DFT results

We ran r2SCAN ΔSCF on r2SCAN+rVV10 geometries on a surface Co atom (bonded to 9 Co, and to O of the adsorbate; 0.1 Å above the adsorbate-free surface's top heavy atom; one of 4 alike) beside the adsorbed product of the step O2 → O* + O* (O2 dissociates at its O-O bond) on clean Co(0001) surface (coverage 1.19 per nm²) (remark: its calibration, in a metal, may not carry over; the product may have lower forms; about the mean of a spin-split line) and found that its binding energy of the Co 2p3/2 photoemission line (zero at the Fermi level, calibrated using one measured line) is 778.48 eV.